Simulation summary

compound, system, functional, remark, isotropic hyperfine parameter a for ²⁷Al [MHz], b(²⁷Al) = (A∥ − A_iso)/2 [MHz]
w-aluminium nitride, "complex formed by a sulfur dopant on a nitrogen site and a carbon dopant on a nitrogen site, charge +1, spin 1/2, about Cs symmetry, nucleus: Al with 2 N at 1.84 Å, 1 C at 1.94 Å and 1 S at 2.30 Å, 1.94 Å from the atom with the most spin", HSE, the isotropic part lacks core polarization, 38.8, 9.21